Computed values

Task: estimate the r2SCAN result for an O atom (bonded to 1 In, 1 Ga and 1 Zn; 2.78 Å from the defect) at an O vacancy holding one H (charge -1; as H on metal; the missing O was bonded to 2 In and 1 Ga; nearest metals Ga at 1.9 Å, In at 2.0 Å, In at 3.1 Å, Zn at 3.1 Å and In at 3.8 Å) in amorphous InGaZnO4 with a low mass density of 4.75 g cm⁻³ (remark: such values missed their lab check; a learned potential made the glass; it may ionize in a larger cell; metals trap two of the electrons, and in HSE06 such forms are almost never as stable as charge +1).
Answer: quadrupole coupling C_Q of ¹⁷O 5.30 MHz and field-gradient asymmetry η 0.46